Simulation summary

an adlayer of atomic Ti on Al-terminated γ-TiAl(110), 1.37 nm² cell / RPBE//rev-vdW-DF2 (remark: not checked against measurements) / E_form per adsorbate (mean, 0.7 nm⁻², μ_Ti = bulk Ti): 0.46 eV / E_form per adsorbate (mean, 17.5 nm⁻², μ_Ti = bulk Ti): 0.08 eV / E_form per adsorbate (mean, 19.0 nm⁻², μ_Ti = bulk Ti): 0.11 eV